First-principles data

amorphous In-Ga-Zn-O (In:Ga:Zn = 4:1:1), O atom (bonded to 2 In and 1 Ga; 3.28 Å from the defect) at an O vacancy (charge 0; the missing O was bonded to 2 In, 1 Ga and 1 Zn; nearest metals Zn at 1.7 Å, Ga at 1.7 Å, In at 2.4 Å, In at 2.4 Å and Ga at 3.3 Å)
functional: HSE06 on r2SCAN geometries
remark: such values missed their lab check; a learned potential made the glass
quadrupole coupling C_Q of ¹⁷O: 6.00 MHz

gallium zinc oxide (amorphous, 5 Ga per 1 Zn), O atom (bonded to 3 Ga; 3.06 Å from the defect) at interstitial H (charge +1; as a hydroxyl; nearest metals Ga at 2.5 Å, Ga at 2.6 Å, Ga at 3.1 Å, Ga at 3.4 Å and Ga at 3.5 Å)
functional: LAK on r2SCAN geometries
remark: such values missed their lab check; a learned potential made the glass
quadrupole coupling C_Q of ¹⁷O: 4.56 MHz

indium gallium oxide (amorphous, 2 In per 1 Ga), O atom (bonded to 2 In and 1 Ga at 1.93 to 2.16 Å), defect-free, quenched sample 5
functional: LAK on r2SCAN geometries
remark: such values missed their lab check; a learned potential made the glass
quadrupole coupling C_Q of ¹⁷O: 4.05 MHz

indium zinc oxide (amorphous, 2 In per 1 Zn), O atom (bonded to 3 In at 2.07 to 2.09 Å), defect-free, quenched sample 7
functional: LAK on r2SCAN geometries
remark: such values missed their lab check; a learned potential made the glass
quadrupole coupling C_Q of ¹⁷O: 3.99 MHz

amorphous InGaZnO₄, O atom (bonded to 2 In and 1 Zn; 2.79 Å from the defect) at an O vacancy holding one H (charge -1; as H on metal; the missing O was bonded to 3 In; nearest metals In at 1.7 Å, In at 1.8 Å, In at 2.2 Å, Zn at 3.1 Å and In at 3.2 Å)
functional: HSE06 on r2SCAN geometries
remark: such values missed their lab check; a learned potential made the glass; it may ionize in a larger cell; metals trap two of the electrons, and in HSE06 such forms are almost never as stable as charge +1
quadrupole coupling C_Q of ¹⁷O: 4.28 MHz

indium gallium oxide (amorphous, 1 In per 5 Ga), O atom (bonded to 4 Ga; 3.03 Å from the defect) at an O vacancy (charge 0; the missing O was bonded to 3 Ga; nearest metals Ga at 1.4 Å, Ga at 1.7 Å, Ga at 2.8 Å, Ga at 3.1 Å and Ga at 3.3 Å)
functional: LAK on r2SCAN geometries
remark: such values missed their lab check; a learned potential made the glass; includes a lasting rearrangement of the glass; the sign means little, as η is near 1
quadrupole coupling C_Q of ¹⁷O: 2.60 MHz

amorphous In-Ga-Zn oxide (In:Ga:Zn = 5:1:6), O atom (bonded to 2 In and 2 Zn; 2.58 Å from the defect) at interstitial H (charge -1; as H on metal; nearest metals Zn at 1.6 Å, Zn at 1.9 Å, In at 2.0 Å, Zn at 2.2 Å and In at 3.4 Å)
functional: DFT-r2SCAN
remark: such values missed their lab check; a learned potential made the glass; usually not the lowest form at this charge
quadrupole coupling C_Q of ¹⁷O: 2.24 MHz
field-gradient asymmetry η: 0.65

gallium zinc oxide (amorphous, 1 Ga per 5 Zn), O atom (bonded to 1 Ga and 3 Zn; 2.89 Å from the defect) at interstitial H (charge +1; as a hydroxyl; nearest metals Ga at 2.4 Å, Zn at 2.4 Å, Zn at 2.5 Å, Ga at 2.6 Å and Zn at 2.7 Å)
functional: DFT-r2SCAN
remark: such values missed their lab check; a learned potential made the glass; the sign means little, as η is near 1
quadrupole coupling C_Q of ¹⁷O: -3.07 MHz
field-gradient asymmetry η: 0.94

gallium zinc oxide (amorphous, 1 Ga per 1 Zn), O atom (bonded to 2 Ga and 2 Zn; 3.44 Å from the defect) at an O vacancy (charge +2; the missing O was bonded to 1 Ga and 3 Zn; nearest metals Ga at 2.1 Å, Zn at 2.7 Å, Zn at 2.8 Å, Zn at 2.9 Å and Ga at 3.2 Å)
functional: LAK on r2SCAN geometries
remark: such values missed their lab check; a learned potential made the glass; includes a lasting rearrangement of the glass
quadrupole coupling C_Q of ¹⁷O: -1.09 MHz

indium zinc oxide (amorphous, 5 In per 1 Zn), O atom (bonded to 4 In; 2.70 Å from the defect) at an O vacancy holding one H (charge +1; as H on metal; the missing O was bonded to 4 In; nearest metals In at 2.0 Å, In at 2.3 Å, In at 2.5 Å, In at 2.9 Å and Zn at 3.4 Å)
functional: HSE06 on r2SCAN geometries
remark: such values missed their lab check; a learned potential made the glass
quadrupole coupling C_Q of ¹⁷O: 4.28 MHz

gallium zinc oxide (amorphous, 2 Ga per 1 Zn), O atom (bonded to 3 Ga at 1.88 to 1.90 Å), defect-free, quenched sample 7
functional: r2SCAN with semicore states
remark: such values missed their lab check; a learned potential made the glass
quadrupole coupling C_Q of ¹⁷O: 5.94 MHz

indium zinc oxide (amorphous, 1 In per 2 Zn), O atom (bonded to 2 In and 2 Zn; 3.42 Å from the defect) at an O vacancy with one H 2.5 Å away (charge -1; as H on metal; the missing O was bonded to 1 In and 3 Zn; the metals nearest to the vacant site are In at 1.6 Å, Zn at 1.8 Å, Zn at 1.8 Å, Zn at 2.1 Å and In at 3.4 Å)
functional: DFT-r2SCAN
remark: such values missed their lab check; a learned potential made the glass; it may ionize in a larger cell; metals trap two of the electrons, and in HSE06 such forms are almost never as stable as charge +1
quadrupole coupling C_Q of ¹⁷O: 2.02 MHz
field-gradient asymmetry η: 0.77

amorphous In-Ga-Zn-O (In:Ga:Zn = 10:1:1), O atom (neighbours Zn at 1.92 Å (which has 4 O), In at 2.05 Å (5 O), In at 2.15 Å (6 O); 3.11 Å from the defect) at an O vacancy holding two H (charge 0; as two H on metals; the missing O was bonded to 2 Ga and 1 Zn; nearest metals Ga at 1.6 Å, Ga at 2.1 Å, Zn at 2.1 Å, Ga at 3.2 Å and In at 3.5 Å)
functional: DFT-r2SCAN
remark: such values missed their lab check; a learned potential made the glass; includes a lasting rearrangement of the glass; the sign means little, as η is near 1
quadrupole coupling C_Q of ¹⁷O: -4.70 MHz
field-gradient asymmetry η: 0.93

amorphous In-Ga-Zn oxide (In:Ga:Zn = 2:1:2), O atom (bonded to 2 In and 2 Zn at 1.96 to 2.15 Å), defect-free, quenched sample 7
functional: LAK on r2SCAN geometries
remark: such values missed their lab check; a learned potential made the glass
quadrupole coupling C_Q of ¹⁷O: -1.62 MHz

amorphous In-Ga-Zn-O (In:Ga:Zn = 1:3:6), O atom (bonded to 2 Ga and 1 Zn at 1.85 to 1.96 Å), defect-free, quenched sample 5
functional: LAK on r2SCAN geometries
remark: such values missed their lab check; a learned potential made the glass
quadrupole coupling C_Q of ¹⁷O: 4.30 MHz

amorphous In-Ga-Zn oxide (In:Ga:Zn = 1:3:2), O atom (bonded to 2 Ga and 1 Zn; 2.81 Å from the defect) at interstitial H (charge +1; as a hydroxyl; nearest metals Ga at 2.3 Å, Ga at 2.4 Å, Zn at 2.5 Å, Zn at 2.9 Å and Ga at 3.1 Å)
functional: DFT-r2SCAN
remark: such values missed their lab check; a learned potential made the glass; includes a lasting rearrangement of the glass
quadrupole coupling C_Q of ¹⁷O: 5.69 MHz
field-gradient asymmetry η: 0.57

indium gallium oxide (amorphous, 1 In per 2 Ga), O atom (bonded to 1 In and 2 Ga; 2.92 Å from the defect) at an O vacancy (charge 0; the missing O was bonded to 1 In and 2 Ga; nearest metals Ga at 1.6 Å, In at 1.7 Å, Ga at 1.9 Å, Ga at 3.0 Å and Ga at 3.4 Å)
functional: DFT-r2SCAN
remark: such values missed their lab check; a learned potential made the glass
quadrupole coupling C_Q of ¹⁷O: 5.37 MHz
field-gradient asymmetry η: 0.21

amorphous In-Ga-Zn-O (In:Ga:Zn = 2:3:1), O atom (bonded to 1 In and 2 Ga; 3.88 Å from the defect) at interstitial H (charge +1; as a hydroxyl; nearest metals Ga at 2.5 Å, In at 2.7 Å, In at 2.9 Å, Zn at 3.1 Å and Ga at 3.1 Å)
functional: HSE06 on r2SCAN geometries
remark: such values missed their lab check; a learned potential made the glass
quadrupole coupling C_Q of ¹⁷O: 4.27 MHz

amorphous In-Ga-Zn oxide (In:Ga:Zn = 3:2:1), O atom (bonded to 3 In and 1 Ga at 1.87 to 2.30 Å), defect-free, quenched sample 4
functional: r2SCAN with semicore states
remark: such values missed their lab check; a learned potential made the glass
quadrupole coupling C_Q of ¹⁷O: 2.62 MHz

amorphous In-Zn oxide (In:Zn = 1:1), O atom (bonded to 2 In and 2 Zn at 1.95 to 2.34 Å), defect-free, quenched sample 5
functional: LAK on r2SCAN geometries
remark: such values missed their lab check; a learned potential made the glass
quadrupole coupling C_Q of ¹⁷O: -3.20 MHz

amorphous In-Ga-Zn-O (In:Ga:Zn = 3:1:2), O atom (bonded to 2 In and 2 Zn; 3.90 Å from the defect) at interstitial H (charge +1; as a hydroxyl; nearest metals Ga at 2.3 Å, In at 2.7 Å, In at 2.7 Å, In at 2.9 Å and In at 2.9 Å)
functional: HSE06 on r2SCAN geometries
remark: such values missed their lab check; a learned potential made the glass; includes a lasting rearrangement of the glass
quadrupole coupling C_Q of ¹⁷O: 2.08 MHz

amorphous Ga-Zn oxide (Ga:Zn = 1:2), O atom (bonded to 2 Ga and 1 Zn; 2.42 Å from the defect) at an O vacancy holding two H (charge +2; as one H on metal and a hydroxyl; the missing O was bonded to 1 Ga and 3 Zn; nearest metals Ga at 1.7 Å, Zn at 2.1 Å, Zn at 2.3 Å, Zn at 2.9 Å and Ga at 3.4 Å)
functional: DFT-r2SCAN
remark: such values missed their lab check; a learned potential made the glass
quadrupole coupling C_Q of ¹⁷O: 5.46 MHz
field-gradient asymmetry η: 0.46

amorphous In-Ga-Zn-O (In:Ga:Zn = 2:1:1), O atom (bonded to 1 In, 1 Ga and 1 Zn; 3.36 Å from the defect) at interstitial H (charge -1; as H on metal; nearest metals In at 1.8 Å, In at 1.9 Å, Zn at 2.7 Å, Zn at 3.0 Å and In at 3.2 Å)
functional: DFT-r2SCAN
remark: such values missed their lab check; a learned potential made the glass; usually not the lowest form at this charge
quadrupole coupling C_Q of ¹⁷O: 4.21 MHz
field-gradient asymmetry η: 0.86

amorphous In₂O₃, O atom (bonded to 3 In at 2.08 to 2.15 Å), defect-free, quenched sample 6
functional: r2SCAN with semicore states
remark: such values missed their lab check; a learned potential made the glass
quadrupole coupling C_Q of ¹⁷O: 3.84 MHz